crystal & space group & method & result \\
\hline
Nb2NiSe5 & Cmcm & r²SCAN+rVV10 & elongation of the equilibrium shape 1.25; flatness of the equilibrium shape 3.27; share of the equilibrium shape on its main form of face 56 %; mean surface energy of the equilibrium shape 0.37 J/m²; formation energy of a 5 nm particle -0.763 eV per atom; sphericity of the equilibrium shape 0.71 \\
platinum ditelluride (PtTe$_2$) & P$\bar{3}$m1 & r²SCAN+D4 & bulk modulus 53 GPa \\